Compound  Symmetry  Theory  Remark  E<sub>f</sub> [eV/atom]
Co<sub>3</sub>Fe<sub>2</sub>PtRe<sub>4</sub>  P4mm, no. 99  r²SCAN-L  doubtful: it includes the strain energy of another functional's geometry  0.18
SrMnInP  P4/nmm  DFT-HSE06  -  -0.62
AlGa<sub>2</sub>InP<sub>4</sub>  P-42m, no. 111  DFT-HSE06  -  -0.50
P<sub>2</sub>Rh<sub>2</sub>Y  P4/nmm, no. 129  WC  doubtful: it includes the strain energy of another functional's geometry  -1.14
Al<sub>3</sub>Ti<sub>2</sub>W  Amm2, no. 38  RPA@r²SCAN  -  -0.22
BiNbSc  I4/mmm, no. 139  PET-OMAD-S (machine-learned potential)  -  -0.38
Cr<sub>3</sub>N<sub>6</sub>NbZr<sub>2</sub>  P3m1, no. 156  PET-OMat-S (machine-learned potential)  -  -0.95
BiBr<sub>6</sub>InRb<sub>2</sub>  R3, no. 146  DFT-HSE06  -  -1.30